Calculated properties

With PBEsol + dilute-defect thermodynamics, we obtain for the V_Ru defect in cubic RuSi [Pm3̄m, no. 221] (remark: not checked against measurements) an effective energy of formation of the defect at low temperature, stoichiometric crystal of 0.78 eV.

Calculations on the aqueous [CeF(OH)(H₂O)₅]⁺ ion (distorted capped trigonal prismatic, doublet) with B3LYP-D4/C-PCM with no outer waters yield an O-H bond distance (most positive H) of 0.971 Å, a ZPVE of 338.4 kJ/mol and a co-ordination number of the cerium centre of 7.

With rev-vdW-DF2, we obtain for the (100) face of tungsten with one hafnium atom incorporated substitutionally in its first atomic layer (remark: this method missed its lab check on pure metals) a substitution energy of Hf for W relative to bulk Hf and bulk W of -1.51 eV and an energy of segregation from the corresponding site 4.6 Å deep to this site (negative if favorable) of -1.66 eV.

With HSE06 (relaxed in HSE06), we obtain for interstitial O in non-crystalline Ga-Zn oxide of metal ratio Ga:Zn = 1:5 (peroxide configuration when the defect charge is 0, one O coordinated to Zn at 1.99 and 2.02 Å, the other to Zn at 2.05 and 2.12 Å, Fermi energy at the conduction band edge, relative to ½O₂) (remark: a learned potential made the glass; not checked against measurements, and a related check on crystals missed; one site in one model) a formation energy of the defect in the 0 charge state of 0.62 eV, a formation energy of the defect in the -1 charge state of -0.60 eV and a formation energy of the defect in the -2 charge state of -1.84 eV.